Computed values

Calculations on an In(Zr) center in Zr2ON2 (C2/m, No. 12) with DFT (r2SCAN) yield a defect luminescence FWHM at 300 K of 0.58 eV and a defect electron-phonon coupling strength (Huang-Rhys S) of 12.3.